* HfZrO4 (space group Pc), Rh on Hf's site, polar orthorhombic phase, Hf and Zr in alternate (001) planes, charge +1, spin 1, about C1 symmetry, nucleus: Hf with 7 O at 2.02 to 2.40 Å, 3.43 Å from the atom with the most spin: HSE06 (remark: hardly checked against measurements for such a metal; the isotropic part lacks core polarization) A_iso(¹⁷⁷Hf) 3.29 MHz, ¹⁷⁷Hf anisotropic hyperfine parameter b (A∥ = a + 2b) 0.55 MHz
* baddeleyite-type hafnium dioxide, Os-on-Hf substitution (Os_Hf), charge -3, spin 1/2, about C1 symmetry, nucleus: Hf with 7 O at 2.05 to 2.21 Å, 3.52 Å from the atom with the most spin, mean of 2 alike: DD-PBE0 on HSE06 geometries (remark: hardly checked against measurements for such a metal; this charge is never the stable one; the isotropic part lacks core polarization) A_iso(¹⁷⁷Hf) 9.41 MHz, ¹⁷⁷Hf anisotropic hyperfine parameter b (A∥ = a + 2b) 0.62 MHz
* tetragonal HfSiO4 (hafnium orthosilicate) (space group I41/amd, no. 141), Cu-on-Hf substitution (Cu_Hf), charge -2, spin 1/2, about C2v symmetry, nucleus: Hf with 8 O at 2.01 to 2.30 Å, 3.57 Å from the atom with the most spin, mean of 2 alike: HSE06 (remark: hardly checked against measurements for such a metal; the isotropic part lacks core polarization) A_iso(¹⁷⁷Hf) -1.21 MHz, ¹⁷⁷Hf anisotropic hyperfine parameter b (A∥ = a + 2b) 0.05 MHz